Simulation summary

formula & symmetry & system & theory & remark & result \\
\hline
Li1 Lu1 Pd1 Si1 & F$\bar{4}$3m & - & TPSS & - & harmonic average of the effective mass of holes over crystal directions 0.225 mₑ \\
Ag1 Au1 O2 Sn1 & C2/c & - & WC & doubtful & harmonic average of the effective mass of holes over crystal directions 0.467 mₑ \\
In2SeSH2 & P1 & 1 + 1 superlattice & rev-vdW-DF2 & - & harmonic average of the effective mass of holes over crystal directions 2.356 mₑ \\
Al1 K2 Rh1 S3 Se1 & Cm & 1 + 1 superlattice & DFT-r2SCAN & doubtful & harmonic average of the effective mass of holes over crystal directions 1.213 mₑ \\
La1 O8 Ta2 Y1 & P2 & 1 + 1 superlattice & DFT-r2SCAN & - & harmonic average of the effective mass of holes over crystal directions 2.135 mₑ \\
Au1 Cs1 Se1 & Cmcm & - & mTASK & - & harmonic average of the effective mass of holes over crystal directions 1.098 mₑ \\
Hg2 In1 Li1 S2 Se2 & P$\bar{4}$ & 2 + 2 superlattice & DFT-r2SCAN & - & harmonic average of the effective mass of holes over crystal directions 0.343 mₑ \\
Bi2 Cs1 Pt2 Rb3 Sb2 & Amm2 & 1 + 1 superlattice & DFT-r2SCAN & doubtful & harmonic average of the effective mass of holes over crystal directions 1.219 mₑ \\
Br6 Ge1 Li1 Na1 Pb1 & R3 & - & PBEsol+D3 & - & harmonic average of the effective mass of holes over crystal directions 0.884 mₑ \\
Bi1 Lu1 O4 & C2/c & - & DFT-PBEsol & - & harmonic average of the effective mass of holes over crystal directions 2.497 mₑ; Voigt–Reuss–Hill shear modulus 57.25 GPa; Hill-averaged Young's modulus 151.6 GPa; VRH Poisson's ratio 0.324; polycrystalline P-wave velocity 4.731 km s⁻¹; isotropic aggregate V$_S$ 2.414 km s⁻¹ \\
Ca1 H6 Mg1 Sr1 & P$\bar{3}$m1 & 2 + 2 superlattice & DFT-r2SCAN & - & harmonic average of the effective mass of holes over crystal directions 0.480 mₑ \\
At4 Cd1 Mg1 & I$\bar{4}$ & 1 + 1 superlattice & r2SCAN+SOC & - & harmonic average of the effective mass of holes over crystal directions 0.402 mₑ \\
chalcopyrite ZnSnP$_2$ & I$\bar{4}$2d & - & DFT-r2SCAN & - & harmonic average of the effective mass of holes over crystal directions 0.185 mₑ \\
Ge1 Li2 Lu2 Pd2 Si1 & R3m & 2 + 2 superlattice & TPSS & - & harmonic average of the effective mass of holes over crystal directions 0.224 mₑ \\
As1 P1 Sn1 Zn1 & I2$_1$2$_1$2$_1$ & 1 + 1 superlattice & DFT-r2SCAN & - & harmonic average of the effective mass of holes over crystal directions 0.138 mₑ \\
In1 Nb1 O4 & Cmcm & - & PBEsol+U & - & harmonic average of the effective mass of holes over crystal directions 1.401 mₑ \\